Calculated properties

| compound | symmetry | case | method | remark | result |
|---|---|---|---|---|---|
| (2×2)-O_hcp/Ru(0001) at θ_O = 0.25 | - | W atom (bonded to 6 F, and to O of the surface) of intact adsorbed WF6, adsorbed at an areal density of 0.99/nm² | RPBE ΔSCF on r²SCAN+rVV10 geometries | not checked against measurements; partly dissociated, with a bond stretched by over 18%; a bond of the surface opens; less sure for a transition metal in a compound | W 4f7/2 binding energy shift relative to W bonded to 6 F in gas-phase WF6, with the work function of the adsorbate-free surface added -5.57 eV |
| wurtzite ZnO | P63mc | interstitial Pt | DD-RSH-CAM | this charge state isn't settled | nearest-neighbor Pt-O distance (charge state +4) 2.02 Å; nearest-neighbor Pt-O distance (charge state +2) 2.02 Å |